{"compound": "monoclinic Co3In2O8", "space_group": "C2/m", "method": "HSE12", "net magnetization [μB/atom]": 0.1}
{"compound": "tetragonal GdNi4As2", "space_group": "P4_2/mnm", "method": "DFT-r2SCAN", "net magnetization [μB/atom]": 1.1}
{"compound": "trigonal CsVMo2O8(10-10) slab", "space_group": "P-3m1", "system": "14.7 Å slab", "method": "HISS", "net magnetization [μB/atom]": 0.2}
{"compound": "FeCoNi2", "space_group": "P-3m1", "system": "(10-10) surface, 4.3 Å film", "method": "DFT-PBEsol", "net magnetization [μB/atom]": 1.5}
{"compound": "PtNi3", "space_group": "I4/mmm", "method": "SOGGA", "net magnetization [μB/atom]": 0.6, "observed": "Ni0.75Pt0.25 (alloy): saturation moment per atom 0.44 μB"}
{"compound": "rocksalt chromium nitride", "method": "PBEsol+SOC", "remark": "not the ground state", "net magnetization [μB/atom]": 1.3}
{"compound": "Ce2S3 (cerium sesquisulfide)", "system": "(001)-cut slab, thickness ≈ 8 Å, Te substituted for the outermost S", "method": "DFT-PBEsol", "net magnetization [μB/atom]": 0.4}
{"compound": "tetragonal Fe2CoB2(101) slab", "space_group": "P4/mbm", "system": "6.3 Å slab", "method": "BEEF-vdW", "net magnetization [μB/atom]": 0.9}
{"compound": "Mn3Ge", "space_group": "Pm-3m", "system": "(311) surface, 4.3 Å film", "method": "optPBE-vdW", "remark": "doubtful", "net magnetization [μB/atom]": 1.1}
{"compound": "NiFe2Se4", "space_group": "C2/m", "system": "(001) surface, 15.6 Å film", "method": "N12", "net magnetization [μB/atom]": 0.3}
{"compound": "monoclinic AgTl2CrCl6(010) slab", "space_group": "C2/m", "system": "10.3 Å slab", "method": "DFT-r2SCAN", "net magnetization [μB/atom]": 0.3}
{"compound": "MnNi3", "space_group": "P63/mmc", "system": "(0001) surface, 8.1 Å film", "method": "DFT-r2SCAN", "net magnetization [μB/atom]": 1.5}